Computed values

At the r2SCAN meta-GGA level, Al solute atom at the Σ3 (111) symmetric tilt grain boundary about [1-10] in fcc Rh (on a Rh site at a distance of 2.2 Å from the grain boundary plane, 1 solute atom per 0.75 nm² of boundary) (remark: this method missed its lab check) shows a dopant or impurity segregation energy, bulk Rh substitutional site as zero (negative if trapped) of -0.09 eV.